Relaxed structures from a DFT study of the fcc Al(111) / 7 atomic planes of N-terminated rock-salt TaN(111) / fcc Al(111) junction

They can include metastable forms and reference structures, such as a clean host or a free molecule. Learned potentials proposed many of the starting structures, and made any amorphous part.

The stack (Al153N52Ta39), relaxed in r2SCAN under constraints:
244
Lattice="11.2688 0 0 -5.6344 9.7591 0 0 0 43" pbc="T T F"
Al -1.084 2.127 6.5
Al 1.734 2.127 6.5
Al 4.551 2.127 6.5
Al 7.368 2.127 6.5
Al -2.492 4.567 6.5
Al 0.325 4.567 6.5
Al 3.142 4.567 6.5
Al 5.959 4.567 6.5
Al -3.901 7.007 6.5
Al -1.084 7.007 6.5
Al 1.734 7.007 6.5
Al 4.551 7.007 6.5
Al -5.309 9.446 6.5
Al -2.492 9.446 6.5
Al 0.325 9.446 6.5
Al 3.142 9.446 6.5
Al 0.325 1.314 8.811
Al 3.142 1.314 8.811
Al 5.959 1.314 8.811
Al 8.777 1.314 8.811
Al -1.084 3.753 8.811
Al 1.734 3.753 8.811
Al 4.551 3.753 8.811
Al 7.368 3.753 8.811
Al -2.492 6.193 8.811
Al 0.325 6.193 8.811
Al 3.142 6.193 8.811
Al 5.959 6.193 8.811
Al -3.901 8.633 8.811
Al -1.084 8.633 8.811
Al 1.734 8.633 8.811
Al 4.551 8.633 8.811
Al 1.755 0.505 11.09
Al 4.572 0.529 11.129
Al 7.36 0.524 11.09
Al 10.186 0.503 11.075
Al 0.331 2.924 11.083
Al 3.173 2.955 11.093
Al 5.977 2.974 11.13
Al 8.771 2.954 11.117
Al -1.096 5.367 11.107
Al 1.72 5.368 11.086
Al 4.568 5.388 11.139
Al -2.498 7.819 11.097
Al 0.313 7.825 11.106
Al 3.104 7.827 11.076
Al 5.942 7.831 11.098
Al 7.339 5.382 11.165
Al -1.03 2.06 13.408
Al 1.884 2.083 13.374
Al 0.349 4.419 13.397
Al 3.135 4.582 13.374
Al 1.593 6.903 13.403
Al -1.135 6.956 13.43
Al -3.957 7.072 13.441
Al 4.371 7.068 13.379
Al -5.301 9.442 13.403
Al -2.426 9.455 13.425
Al 3.066 9.469 13.383
Al 7.391 2.247 13.503
Al 4.665 2.292 13.504
Al -2.498 4.593 13.483
Al 0.322 9.491 13.476
Al 5.918 4.729 13.755
Al 10.152 0.218 15.624
Al 0.693 2.597 15.611
Al 9.048 3.034 15.643
Al 0.183 5.723 15.625
Al 2.574 7.783 15.623
Al 7.208 0.725 15.664
Al 3.567 1.38 15.655
Al -2.76 6.165 15.669
Al 5.567 6.828 15.658
Al -0.858 8.459 15.661
Al -3.853 8.967 15.684
Al 4.746 3.972 16.165
N 1.019 2.447 17.427
N 3.304 4.537 17.375
N 0.129 5.428 17.445
N 2.302 7.664 17.449
N 10.079 0.125 17.475
N 7.048 0.863 17.496
N 3.995 1.636 17.456
N 9.204 3.115 17.477
N -2.931 6.105 17.511
N 5.39 6.964 17.492
N -0.727 8.345 17.504
N -3.77 9.154 17.547
N 6.07 3.892 17.559
Ta 0.483 0.759 18.585
Ta 2.759 2.938 18.58
Ta -0.334 3.666 18.627
Ta 1.879 5.926 18.587
Ta 4 8.155 18.636
Ta 8.763 1.39 18.68
Ta 5.795 2.093 18.669
Ta 7.884 4.337 18.654
Ta 4.774 5.27 18.706
Ta -1.149 6.606 18.679
Ta -4.178 7.382 18.667
Ta 0.988 8.877 18.684
Ta -2.018 9.615 18.673
N 4.123 1.563 20.023
N 1.141 2.613 19.971
N 3.017 4.688 19.981
N 0.132 5.25 20.037
N 5.293 6.975 20.026
N 9.907 0.044 20.05
N 7.09 0.805 20.102
N 9.2 3.129 20.069
N -2.83 6.075 20.084
N 2.387 7.681 20.058
N -0.767 8.381 20.08
N -3.422 8.793 20.133
N 6.517 3.491 20.176
Ta 2.242 1.023 20.927
Ta -0.587 1.818 20.953
Ta 4.553 3.473 20.968
Ta 6.54 5.48 20.968
Ta 0.611 7.067 20.989
Ta 5.894 8.756 20.964
Ta 3.666 6.308 21.324
Ta 5.399 0.308 21.413
Ta 1.534 4.139 21.424
Ta -1.639 4.797 21.41
Ta -2.431 7.71 21.532
Ta 7.591 2.369 21.56
Ta 2.687 9.454 21.555
N 0.656 0.592 22.378
N 9.316 1.39 22.39
N 5.643 2.185 22.444
N 2.828 2.76 22.369
N -0.255 3.489 22.436
N 5.004 5.028 22.439
N 6.972 7.289 22.385
N 4.14 8.106 22.424
N -2.091 9.639 22.44
N 7.859 4.341 22.458
N 1.837 5.955 22.475
N -0.927 6.536 22.494
N 0.941 8.61 22.493
Ta 10.167 0.041 23.808
Ta 4.02 1.556 23.818
Ta 1.059 2.3 23.787
Ta 9.265 3.022 23.841
Ta 6.209 3.827 23.834
Ta 3.18 4.579 23.773
Ta -2.87 6.062 23.826
Ta 5.368 6.822 23.784
Ta 2.325 7.548 23.849
Ta -3.771 9.074 23.796
Ta 6.921 0.722 23.898
Ta 0.163 5.269 23.857
Ta -0.756 8.31 23.871
N 0.598 0.587 24.974
N 8.812 1.25 24.958
N 5.782 2.108 25.018
N 2.756 2.836 24.97
N -0.262 3.543 25.006
N 7.953 4.273 24.998
N 4.935 5.089 24.968
N 1.89 5.765 25.011
N -1.18 6.532 25.035
N -4.182 7.317 24.971
N 4.051 8.037 24.982
N -2.038 9.57 25.006
N 1.03 8.715 25.066
Al 3.444 0.04 26.839
Al 0.62 0.641 26.829
Al 8.956 1.066 26.804
Al 6.069 2.308 26.842
Al 2.907 2.856 26.821
Al 7.989 4.492 26.845
Al 4.976 5.058 26.825
Al 6.942 7.448 26.824
Al 3.971 7.856 26.831
Al -0.346 3.468 26.852
Al 1.956 5.539 26.856
Al -1.487 6.827 26.852
Al 1.062 8.273 26.877
Al 5.181 6.662 29.033
Al 2.257 1.643 29.097
Al 4.983 1.674 29.107
Al -0.525 1.756 29.056
Al 7.846 1.823 29.07
Al -1.821 4.193 29.063
Al 0.988 4.175 29.064
Al 3.696 4.211 29.083
Al 6.472 4.177 29.062
Al -3.247 6.524 29.093
Al -4.688 9.004 29.107
Al 3.715 9.177 29.114
Al -0.329 6.614 29.173
Al 2.403 6.746 29.157
Al -1.863 8.921 29.242
Al 0.912 9.157 29.299
Al 0.907 0.926 31.443
Al 9.369 0.961 31.439
Al -0.478 3.371 31.433
Al 2.325 3.368 31.43
Al 5.126 3.374 31.418
Al 7.964 3.383 31.412
Al -1.877 5.796 31.434
Al 0.951 5.802 31.448
Al 3.758 5.83 31.421
Al 6.554 5.804 31.415
Al 5.153 8.261 31.417
Al 3.716 0.923 31.456
Al 6.539 0.982 31.466
Al -3.315 8.224 31.453
Al -0.473 8.236 31.489
Al 2.356 8.284 31.47
Al 2.332 0.125 33.728
Al 5.149 0.125 33.728
Al 7.966 0.125 33.728
Al 10.783 0.125 33.728
Al 0.923 2.565 33.728
Al 3.74 2.565 33.728
Al 6.557 2.565 33.728
Al 9.375 2.565 33.728
Al -0.486 5.005 33.728
Al 2.332 5.005 33.728
Al 5.149 5.005 33.728
Al 7.966 5.005 33.728
Al -1.894 7.445 33.728
Al 0.923 7.445 33.728
Al 3.74 7.445 33.728
Al 6.557 7.445 33.728
Al -0.486 1.752 36.039
Al 2.332 1.752 36.039
Al 5.149 1.752 36.039
Al 7.966 1.752 36.039
Al -1.894 4.192 36.039
Al 0.923 4.192 36.039
Al 3.74 4.192 36.039
Al 6.557 4.192 36.039
Al -3.303 6.631 36.039
Al -0.486 6.631 36.039
Al 2.332 6.631 36.039
Al 5.149 6.631 36.039
Al -4.711 9.071 36.039
Al -1.894 9.071 36.039
Al 0.923 9.071 36.039
Al 3.74 9.071 36.039

The stack (Al155N52Ta39), relaxed in r2SCAN under constraints:
246
Lattice="11.2688 0 0 -5.6344 9.7591 0 0 0 43" pbc="T T F"
Al -1.084 2.127 6.5
Al 1.734 2.127 6.5
Al 4.551 2.127 6.5
Al 7.368 2.127 6.5
Al -2.492 4.567 6.5
Al 0.325 4.567 6.5
Al 3.142 4.567 6.5
Al 5.959 4.567 6.5
Al -3.901 7.007 6.5
Al -1.084 7.007 6.5
Al 1.734 7.007 6.5
Al 4.551 7.007 6.5
Al -5.309 9.446 6.5
Al -2.492 9.446 6.5
Al 0.325 9.446 6.5
Al 3.142 9.446 6.5
Al 0.325 1.314 8.811
Al 3.142 1.314 8.811
Al 5.959 1.314 8.811
Al 8.777 1.314 8.811
Al -1.084 3.753 8.811
Al 1.734 3.753 8.811
Al 4.551 3.753 8.811
Al 7.368 3.753 8.811
Al -2.492 6.193 8.811
Al 0.325 6.193 8.811
Al 3.142 6.193 8.811
Al 5.959 6.193 8.811
Al -3.901 8.633 8.811
Al -1.084 8.633 8.811
Al 1.734 8.633 8.811
Al 4.551 8.633 8.811
Al 1.756 5.351 11.039
Al 0.278 7.818 11.039
Al 3.158 7.855 11.039
Al 4.529 0.502 11.124
Al 7.338 0.522 11.085
Al 10.182 0.525 11.115
Al 0.332 2.927 11.114
Al 3.161 2.935 11.127
Al 8.772 2.946 11.117
Al 5.963 2.951 11.121
Al -1.09 5.351 11.086
Al 4.582 5.399 11.084
Al 7.378 5.378 11.122
Al -2.513 7.807 11.122
Al 5.967 7.842 11.12
Al 1.733 0.505 11.153
Al 1.718 7.008 13.143
Al 0.442 4.527 13.371
Al 3.251 4.658 13.373
Al -1.074 6.885 13.375
Al 4.518 7.14 13.385
Al 0.221 9.369 13.379
Al 3.021 9.489 13.369
Al -1.085 2.128 13.475
Al 4.557 2.137 13.484
Al 7.308 2.107 13.5
Al 1.806 2.162 13.52
Al -2.427 4.506 13.518
Al 5.978 4.655 13.496
Al -3.906 7.003 13.475
Al -2.509 9.36 13.503
Al -5.368 9.499 13.498
Al 6.937 0.225 15.695
Al 3.33 1.147 15.677
Al 0.352 1.542 15.704
Al 5.799 3.096 15.664
Al 2.171 4.049 15.676
Al -0.614 5.16 15.706
Al 7.643 5.49 15.708
Al 4.622 5.943 15.743
Al 1.82 7.021 15.73
Al -1.061 8.108 15.714
Al -4.15 8.528 15.702
Al 4.11 8.956 15.714
Al 8.787 2.631 15.751
N 6.562 0.252 17.522
N 3.474 0.984 17.508
N 0.437 1.715 17.545
N 5.693 3.173 17.503
N 2.546 4.017 17.491
N -0.471 4.862 17.536
N -1.271 7.818 17.545
N -4.318 8.527 17.548
N 8.758 2.529 17.614
N 7.812 5.489 17.551
N 4.797 6.197 17.586
N 1.792 7.027 17.573
N 3.971 9.281 17.552
Ta 0.053 0.014 18.745
Ta 8.28 0.746 18.727
Ta 5.183 1.439 18.672
Ta 2.18 2.25 18.699
Ta -0.696 3.082 18.717
Ta 7.37 3.744 18.7
Ta 4.307 4.314 18.662
Ta 1.317 5.276 18.695
Ta -1.726 6.076 18.731
Ta 6.533 6.786 18.712
Ta 3.533 7.511 18.721
Ta 0.465 8.281 18.741
Ta -2.584 9.005 18.733
N 6.498 0.312 20.096
N 3.384 0.983 20.082
N 0.551 1.835 20.145
N 5.677 3.024 20.051
N 2.43 3.977 20.094
N -0.349 4.886 20.104
N 7.8 5.617 20.081
N 1.659 6.987 20.105
N -4.299 8.583 20.132
N 4.009 9.266 20.12
N 8.215 2.394 20.172
N 4.977 6.721 20.169
N -1.323 7.686 20.16
Ta 9.923 1.469 21.01
Ta -2.167 4.171 21.014
Ta 5.927 4.956 20.972
Ta 3.243 5.772 20.981
Ta 3.863 2.828 21.161
Ta 2.212 8.751 21.155
Ta -0.894 9.471 21.159
Ta 1.706 0.523 21.448
Ta 6.836 1.975 21.597
Ta 0.758 3.701 21.587
Ta 0.023 6.389 21.585
Ta -3.222 7.34 21.555
Ta 5.362 8.137 21.617
N 4.319 4.524 22.445
N 1.744 5.413 22.376
N 6.356 6.387 22.403
N -0.16 0.308 22.511
N 8.277 0.724 22.486
N 4.994 1.486 22.542
N 2.19 2.369 22.535
N -1.09 3 22.498
N 7.275 3.825 22.465
N -1.901 5.979 22.511
N 3.458 7.532 22.476
N 0.433 8.328 22.504
N -2.496 9.151 22.578
Ta -1.347 7.821 23.83
Ta 6.455 0.28 23.894
Ta 0.384 1.88 23.885
Ta 8.552 2.556 23.888
Ta 5.544 3.272 23.893
Ta 2.58 4.099 23.883
Ta -0.701 4.772 23.872
Ta 7.671 5.538 23.895
Ta 4.749 6.313 23.867
Ta 1.7 7.032 23.869
Ta -4.312 8.799 23.908
Ta 3.847 9.327 23.878
Ta 3.424 1.121 23.973
N 11.172 0.131 25.049
N 8.166 0.777 25.048
N -0.962 3.009 25.048
N 1.151 5.299 24.972
N 6.461 6.908 25
N 3.479 7.579 25.045
N 5.194 1.516 25.118
N 2.085 2.385 25.1
N 7.254 3.763 25.077
N 4.287 4.587 25.063
N 0.347 8.199 25.146
N -1.874 6.204 25.171
N -2.503 9.06 25.236
Al -1.387 7.813 26.508
Al 0.738 5.287 26.799
Al 6.663 7.293 26.818
Al 2.697 0.102 26.938
Al -0.077 0.253 26.903
Al 8.333 0.709 26.901
Al 5.439 1.079 26.908
Al 1.834 2.703 26.915
Al -1.111 2.977 26.898
Al 7.098 3.385 26.894
Al 4.268 4.6 26.907
Al -2.368 5.444 26.881
Al 3.855 7.612 26.872
Al 1.179 8.137 26.882
Al 9.897 1.32 29.123
Al 5.634 3.735 29.107
Al 0.127 3.774 29.143
Al 2.856 3.803 29.122
Al 7.133 6.091 29.122
Al -1.264 6.232 29.137
Al 4.286 6.189 29.119
Al 1.5 6.298 29.122
Al -0.046 8.722 29.14
Al 2.81 8.7 29.15
Al 1.399 1.247 29.165
Al 4.131 1.324 29.157
Al 7.042 1.397 29.163
Al 8.574 3.766 29.15
Al -2.811 8.519 29.175
Al 5.639 8.552 29.158
Al 0.028 2.125 31.451
Al 2.835 2.134 31.463
Al 5.646 2.139 31.467
Al 8.488 2.136 31.459
Al -1.352 4.579 31.461
Al 1.456 4.587 31.464
Al 4.258 4.572 31.467
Al 7.078 4.562 31.459
Al -2.776 6.983 31.462
Al 0.044 7.027 31.457
Al 2.856 7.018 31.459
Al 5.672 6.986 31.463
Al -4.204 9.418 31.463
Al -1.397 9.449 31.463
Al 4.251 9.449 31.452
Al 1.422 9.467 31.462
Al 0.03 0.499 33.746
Al 2.847 0.499 33.746
Al 5.664 0.499 33.746
Al 8.482 0.499 33.746
Al -1.379 2.939 33.746
Al 1.439 2.939 33.746
Al 4.256 2.939 33.746
Al 7.073 2.939 33.746
Al -2.787 5.379 33.746
Al 0.03 5.379 33.746
Al 2.847 5.379 33.746
Al 5.664 5.379 33.746
Al -4.196 7.818 33.746
Al -1.379 7.818 33.746
Al 1.439 7.818 33.746
Al 4.256 7.818 33.746
Al 1.439 1.312 36.057
Al 4.256 1.312 36.057
Al 7.073 1.312 36.057
Al 9.89 1.312 36.057
Al 0.03 3.752 36.057
Al 2.847 3.752 36.057
Al 5.664 3.752 36.057
Al 8.482 3.752 36.057
Al -1.379 6.192 36.057
Al 1.439 6.192 36.057
Al 4.256 6.192 36.057
Al 7.073 6.192 36.057
Al -2.787 8.632 36.057
Al 0.03 8.632 36.057
Al 2.847 8.632 36.057
Al 5.664 8.632 36.057

The stack (Al152N52Ta39), relaxed in r2SCAN under constraints:
243
Lattice="11.2688 0 0 -5.6344 9.7591 0 0 0 43" pbc="T T F"
Al -1.084 2.127 6.5
Al 1.734 2.127 6.5
Al 4.551 2.127 6.5
Al 7.368 2.127 6.5
Al -2.492 4.567 6.5
Al 0.325 4.567 6.5
Al 3.142 4.567 6.5
Al 5.959 4.567 6.5
Al -3.901 7.007 6.5
Al -1.084 7.007 6.5
Al 1.734 7.007 6.5
Al 4.551 7.007 6.5
Al -5.309 9.446 6.5
Al -2.492 9.446 6.5
Al 0.325 9.446 6.5
Al 3.142 9.446 6.5
Al 0.325 1.314 8.811
Al 3.142 1.314 8.811
Al 5.959 1.314 8.811
Al 8.777 1.314 8.811
Al -1.084 3.753 8.811
Al 1.734 3.753 8.811
Al 4.551 3.753 8.811
Al 7.368 3.753 8.811
Al -2.492 6.193 8.811
Al 0.325 6.193 8.811
Al 3.142 6.193 8.811
Al 5.959 6.193 8.811
Al -3.901 8.633 8.811
Al -1.084 8.633 8.811
Al 1.734 8.633 8.811
Al 4.551 8.633 8.811
Al 4.577 0.47 11.037
Al 3.103 2.932 11.038
Al 5.981 2.977 11.036
Al 1.729 0.472 11.078
Al 7.399 0.516 11.09
Al 10.19 0.502 11.118
Al 0.304 2.931 11.126
Al 8.789 2.964 11.122
Al 1.708 5.38 11.121
Al 4.517 5.402 11.08
Al 7.367 5.405 11.119
Al -2.483 7.805 11.115
Al 0.343 7.812 11.124
Al 3.14 7.833 11.119
Al 5.952 7.823 11.112
Al -1.086 5.383 11.152
Al 4.566 2.125 13.146
Al 1.754 2.009 13.368
Al 7.352 2.263 13.366
Al 3.037 4.473 13.355
Al 5.824 4.626 13.354
Al -2.372 9.41 13.364
Al 0.426 9.519 13.381
Al -1.079 2.126 13.491
Al 0.308 4.499 13.522
Al -2.551 4.63 13.51
Al -3.907 7.018 13.469
Al -1.009 7.045 13.523
Al 1.729 6.997 13.506
Al 4.459 6.991 13.486
Al -5.26 9.405 13.485
Al 3.157 9.531 13.516
Al 2.163 0.239 15.679
Al 10.463 0.619 15.734
Al 7.307 1.02 15.673
Al 4.45 2.184 15.739
Al 1.667 3.227 15.719
Al -1.332 3.663 15.713
Al 6.897 4.037 15.657
Al 4.022 5.169 15.682
Al 0.493 6.05 15.748
Al -2.474 6.469 15.708
Al 5.903 7.585 15.668
Al 2.904 7.996 15.721
Al -0.671 8.924 15.708
N 7.52 1.251 17.504
N 1.44 2.998 17.55
N 6.749 4.387 17.48
N 3.7 5.189 17.508
N 5.835 7.441 17.51
N -0.325 8.881 17.536
N -3.349 9.649 17.505
N 10.602 0.632 17.592
N 4.531 2.183 17.586
N -1.519 3.605 17.55
N 0.589 5.916 17.595
N -2.417 6.667 17.55
N 2.761 8.108 17.565
Ta 6.357 2.646 18.624
Ta 4.05 0.434 18.69
Ta 1.131 1.236 18.697
Ta 9.26 1.856 18.679
Ta 3.199 3.445 18.71
Ta -2.799 4.9 18.702
Ta 5.417 5.66 18.652
Ta -3.705 7.923 18.682
Ta 4.506 8.599 18.715
Ta 1.416 9.301 18.709
Ta 0.175 4.202 18.777
Ta 2.318 6.383 18.757
Ta -0.702 7.131 18.774
N 2.319 0.072 20.045
N 6.789 4.61 20.036
N 3.593 5.115 20.035
N 5.977 7.324 20.037
N 7.558 1.13 20.062
N -1.574 3.736 20.09
N -2.392 6.561 20.139
N -0.26 8.847 20.093
N 10.052 0.427 20.159
N 4.044 2.096 20.165
N 1.458 3.039 20.163
N 2.608 8.074 20.164
N 0.559 5.89 20.263
Ta 5.656 1.012 21.007
Ta -0.382 2.216 21.005
Ta 7.88 3.036 21.004
Ta 5.019 3.831 20.963
Ta -5.136 9.259 20.997
Ta 4.144 6.849 21.066
Ta -2.106 8.469 21.075
Ta 2.571 1.845 21.614
Ta 7.278 6.145 21.578
Ta 3.012 9.704 21.572
Ta 1.67 4.617 21.743
Ta -1.17 5.482 21.717
Ta 1.027 7.471 21.735
N 5.388 5.601 22.348
N 9.102 1.843 22.446
N 6.154 2.619 22.397
N 3.476 3.577 22.364
N -0.143 3.766 22.444
N 8.26 4.476 22.396
N -3.812 8.093 22.44
N 3.97 0.466 22.473
N 0.765 1.066 22.481
N 2.69 6.361 22.452
N -0.947 7.51 22.473
N 4.553 8.526 22.454
N 1.107 9.514 22.497
Ta 10.398 0.617 23.855
Ta 7.385 1.395 23.856
Ta 4.382 2.211 23.885
Ta -1.766 3.592 23.878
Ta 6.551 4.392 23.853
Ta -2.495 6.859 23.885
Ta 5.741 7.379 23.886
Ta 2.65 8.182 23.901
Ta -0.435 9.036 23.921
Ta -3.412 9.714 23.87
Ta 1.249 2.863 23.969
Ta 3.612 5.051 23.95
Ta 0.516 5.916 24.342
N 2.993 3.398 24.914
N 5.316 5.713 24.934
N 9.103 1.821 25.034
N 6.127 2.647 25.045
N 8.288 4.964 24.983
N -3.901 7.948 25.042
N 4.427 8.609 25.023
N 3.881 0.5 25.087
N 0.843 1.118 25.068
N -0.056 4.156 25.111
N 2.308 6.394 25.126
N -0.767 7.25 25.122
N 1.363 9.386 25.062
Al 7.998 4.76 26.802
Al 3.606 0.454 26.898
Al 0.726 1.394 26.899
Al 9.09 1.838 26.883
Al 6.169 2.301 26.852
Al -0.469 4.136 26.938
Al 2.86 6.651 26.893
Al -3.831 7.738 26.879
Al 4.603 8.844 26.867
Al 1.6 9.325 26.901
Al -0.873 7.415 26.966
Al 4.742 5.998 28.939
Al 10.422 1.02 29.143
Al 2.077 1.078 29.124
Al 7.602 1.116 29.116
Al 4.89 1.168 29.065
Al 0.669 3.413 29.145
Al 3.441 3.536 29.131
Al 9.045 3.511 29.11
Al 6.239 3.672 29.07
Al -0.836 5.869 29.095
Al 7.589 6.048 29.082
Al 0.542 8.336 29.117
Al -2.238 8.436 29.101
Al 6.158 8.419 29.112
Al 1.929 5.863 29.181
Al 3.296 8.382 29.167
Al 6.199 0.279 31.441
Al -0.83 2.702 31.439
Al 4.818 2.722 31.424
Al 7.616 2.726 31.436
Al -2.243 5.154 31.438
Al 3.411 5.156 31.417
Al 6.212 5.173 31.423
Al -3.657 7.595 31.445
Al -0.843 7.581 31.445
Al 4.787 7.569 31.424
Al 0.581 0.264 31.451
Al 3.401 0.276 31.451
Al 9.018 0.268 31.454
Al 2.001 2.698 31.462
Al 0.561 5.135 31.454
Al 1.962 7.579 31.466
Al 0.57 1.902 33.736
Al 3.387 1.902 33.736
Al 6.204 1.902 33.736
Al 9.021 1.902 33.736
Al -0.839 4.342 33.736
Al 1.978 4.342 33.736
Al 4.796 4.342 33.736
Al 7.613 4.342 33.736
Al -2.247 6.782 33.736
Al 0.57 6.782 33.736
Al 3.387 6.782 33.736
Al 6.204 6.782 33.736
Al -3.656 9.222 33.736
Al -0.839 9.222 33.736
Al 1.978 9.222 33.736
Al 4.796 9.222 33.736
Al 1.978 1.089 36.047
Al 4.796 1.089 36.047
Al 7.613 1.089 36.047
Al 10.43 1.089 36.047
Al 0.57 3.529 36.047
Al 3.387 3.529 36.047
Al 6.204 3.529 36.047
Al 9.021 3.529 36.047
Al -0.839 5.969 36.047
Al 1.978 5.969 36.047
Al 4.796 5.969 36.047
Al 7.613 5.969 36.047
Al -2.247 8.408 36.047
Al 0.57 8.408 36.047
Al 3.387 8.408 36.047
Al 6.204 8.408 36.047

One of the parted halves (Al77N52Ta39), relaxed in r2SCAN with the first 32 atoms held:
168
Lattice="11.2688 0 0 -5.6344 9.7591 0 0 0 43" pbc="T T F"
Al -0.177 1.769 33.786
Al 2.64 1.769 33.786
Al 5.457 1.769 33.786
Al 8.274 1.769 33.786
Al -1.586 4.209 33.786
Al 1.231 4.209 33.786
Al 4.048 4.209 33.786
Al 6.866 4.209 33.786
Al -2.995 6.648 33.786
Al -0.177 6.648 33.786
Al 2.64 6.648 33.786
Al 5.457 6.648 33.786
Al -4.403 9.088 33.786
Al -1.586 9.088 33.786
Al 1.231 9.088 33.786
Al 4.048 9.088 33.786
Al 1.231 0.956 36.097
Al 4.048 0.956 36.097
Al 6.866 0.956 36.097
Al 9.683 0.956 36.097
Al -0.177 3.395 36.097
Al 2.64 3.395 36.097
Al 5.457 3.395 36.097
Al 8.274 3.395 36.097
Al -1.586 5.835 36.097
Al 1.231 5.835 36.097
Al 4.048 5.835 36.097
Al 6.866 5.835 36.097
Al -2.995 8.275 36.097
Al -0.177 8.275 36.097
Al 2.64 8.275 36.097
Al 5.457 8.275 36.097
N -1.674 5.938 17.293
N -2.385 8.987 17.441
N 0.572 8.171 17.488
N 8.332 0.759 17.645
N 5.287 1.559 17.614
N -0.801 2.806 17.588
N 1.355 4.97 17.561
N 3.514 7.414 17.626
N 2.297 2.235 17.668
N 7.34 3.745 17.673
N 4.474 4.378 17.664
N 6.561 6.727 17.764
N -5.49 9.623 17.844
Ta -2.083 4.146 18.12
Ta 0.118 6.404 18.054
Ta -2.861 7.221 18.188
Ta 1.964 0.388 18.296
Ta 3.086 5.671 18.274
Ta 4.014 2.619 18.535
Ta 7.038 1.86 18.585
Ta 6.09 4.992 18.63
Ta -0.631 9.455 18.587
Ta 9.967 1.047 18.721
Ta 0.812 3.277 18.667
Ta 2.175 8.735 18.671
Ta 5.088 7.926 18.772
N -2.517 5.897 19.937
N -3.342 8.644 19.982
N 0.478 8.412 20.137
N 8.073 0.602 20.247
N 5.101 1.359 20.232
N 1.843 1.904 20.24
N -0.726 2.579 20.199
N 6.853 3.624 20.232
N 4.017 4.034 20.244
N 1.12 4.621 20.231
N 3.246 7.692 20.239
N 6.035 6.543 20.296
N 5.249 9.517 20.381
Ta -0.902 4.682 20.719
Ta -1.45 7.618 20.717
Ta 1.404 6.618 20.753
Ta 3.29 0.551 20.908
Ta 8.566 2.562 20.912
Ta 4.182 5.994 20.963
Ta 7.446 5.305 21.423
Ta 2.341 3.666 21.542
Ta -4.708 8.24 21.48
Ta 6.301 0.122 21.554
Ta 0.233 1.421 21.588
Ta 5.348 3.036 21.565
Ta 3.619 9.152 21.648
N -0.259 6.3 22.263
N -2.316 4.073 22.416
N -1.172 9.208 22.41
N 2.689 5.588 22.463
N -3.232 7.073 22.462
N 1.658 0.217 22.561
N 9.603 1.249 22.58
N 6.843 1.9 22.583
N 3.607 2.296 22.583
N 0.575 3.24 22.606
N 5.649 4.896 22.557
N 4.821 7.657 22.595
N 1.857 8.465 22.57
Ta 1.024 5.023 23.808
Ta -1.964 5.803 23.752
Ta 0.137 8.011 23.793
Ta 4.965 1.275 23.917
Ta -1.106 2.835 23.896
Ta 7.106 3.596 23.889
Ta 4.037 4.252 23.895
Ta 6.178 6.528 23.922
Ta 3.131 7.268 23.908
Ta -2.834 8.732 23.855
Ta 7.966 0.58 23.957
Ta 1.926 1.96 23.962
Ta 5.348 9.52 23.959
N 8.862 4.109 25.011
N 2.708 5.504 25.041
N -0.269 6.285 24.956
N -3.307 6.997 25.011
N -1.12 9.261 25.019
N 1.494 0.177 25.103
N 9.719 1.072 25.096
N 6.656 1.857 25.106
N 3.667 2.514 25.099
N 0.654 3.256 25.089
N 5.778 4.783 25.081
N 4.852 7.756 25.124
N 1.849 8.578 25.078
Al -0.203 6.413 26.81
Al 9.78 1.292 26.924
Al 6.843 2.109 26.934
Al 3.802 2.512 26.939
Al 0.832 3.076 26.92
Al -2.128 4.098 26.854
Al 5.684 4.879 26.923
Al 2.677 5.373 26.885
Al -3.181 6.844 26.853
Al 4.497 7.754 26.942
Al 1.67 8.838 26.905
Al -1.307 9.212 26.866
Al -4.34 9.628 26.923
Al 4.05 0.952 29.123
Al 5.449 3.32 29.12
Al 2.589 3.457 29.133
Al -1.643 5.807 29.064
Al 1.201 5.806 29.101
Al 4.138 5.842 29.11
Al 6.893 5.833 29.112
Al -0.121 8.207 29.076
Al -2.959 8.342 29.087
Al 6.894 0.81 29.211
Al 1.207 1.092 29.222
Al 8.19 3.297 29.207
Al -0.327 3.404 29.246
Al 2.757 8.196 29.206
Al 5.58 8.349 29.237
Al 9.673 0.892 29.454
Al -1.582 7.457 31.449
Al 5.449 0.117 31.475
Al 2.66 0.155 31.469
Al 1.232 2.608 31.516
Al 4.043 2.58 31.485
Al 6.84 2.559 31.511
Al -0.189 5.031 31.485
Al 2.643 5.022 31.486
Al 5.458 5.009 31.485
Al 8.261 5.022 31.471
Al 1.232 7.431 31.471
Al 4.076 7.438 31.507
Al 6.892 7.455 31.479
Al 8.248 0.092 31.557
Al 11.138 0.139 31.556
Al 9.655 2.592 31.559
